Calculated properties

[HSE06 on r²SCAN+rVV10 geometries] (Ca, Hf) co-substituted perovskite SrTiO3 (1 Ca on Sr sites and 1 Hf on Ti sites per 8 formula units), P1, one SQS, σ_ij = 0 (remark: not checked against measurements): calculated VBM–CBM gap = 3.73 eV
[DD-PBE0 on HSE06 geometries] diamond cubic elemental silicon, Te-B pair (Te_Si–B_Si), charge 0, spin 1/2, about Cs symmetry, nucleus: B with 3 Si at 2.07 Å and 1 Te at 2.40 Å, part of the defect, 4.24 Å from the atom with the most spin (remark: the cell is far too small for this state; sensitive to the k-mesh): isotropic hyperfine parameter a for ¹¹B = 2.59 MHz, b(¹¹B) (A∥ = a + 2b) = 2.57 MHz, ¹¹B nuclear quadrupole coupling eQV_zz/h = 2.35 MHz, Voronoi spin population of the atom = 0.046 electrons